DFT results

Cr2AsPS8, two-dimensional crystal by LAK (remark: doubtful: it includes the strain energy of another functional's geometry) -> alloy formation energy referenced to the corresponding CrPS4 and CrAsS4 sheets 2.458 meV per atom